Simulation summary

## RbBeSb (rubidium beryllium antimonide) (space group P-6m2)
AM05 results
calculated smallest direct gap: 0.970 eV

## Cd3ZnS4 (cadmium zinc sulfide) (space group R3m)
HSE results
calculated smallest direct gap: 2.317 eV